crystal	space group	method	ω_p,mid/ω_p,max (principal values)	flat-surface absorptance averaged over the solar spectrum [%]	luminous transmittance in daylight (10 nm film) [%]	−ε_1/ε_2 at 633 nm	optical reflectivity at a wavelength of 633 nm [%]	reflectance difference between polarizations at 633 nm [points]
Sn2NbSe2	P6_3/mmc	r2SCAN meta-GGA	1	35	33	0.42	62	16